DFT results

- CsHg2Br5 in P21/m, monoclinic: r2SCAN+rVV10 shifted to the HSE06 gap RI (long-wavelength limit) 2.00, electronic dielectric constant 4.02, index of refraction at 589 nm 2.09, birefringence Δn at long wavelengths 0.287, birefringence at a wavelength of 589 nm 0.337, constringence 14
- KSb5S8 in Pc: r2SCAN+rVV10 shifted to the HSE06 gap RI (long-wavelength limit) 2.97, electronic dielectric constant 8.83, index of refraction at 589 nm 3.49, birefringence Δn at long wavelengths 0.381, birefringence at a wavelength of 589 nm 0.637, absorption threshold for vertical transitions at α = 1 μm⁻¹ 2.25 eV
- KSi2N3 in Cmc21, orthorhombic: r2SCAN shifted to the HSE06 gap RI (long-wavelength limit) 2.00, electronic dielectric constant 3.98, index of refraction at 589 nm 2.03, birefringence Δn at long wavelengths 0.080, birefringence at a wavelength of 589 nm 0.091, constringence 44
- YAg2BiSe4 in P2/m, monoclinic: r2SCAN shifted to the HSE06 gap RI (long-wavelength limit) 3.43, electronic dielectric constant 11.8, index of refraction at 589 nm 4.49, birefringence Δn at long wavelengths 0.197, birefringence at a wavelength of 589 nm 0.509, absorption threshold for vertical transitions at α = 1 μm⁻¹ 1.80 eV